Calculated properties

Hf₂CuGe, thin (010)-oriented layer, ~8 Å thick, indexed on the ordered crystal's axes
functional: mBEEF
workfunction: 3.74 eV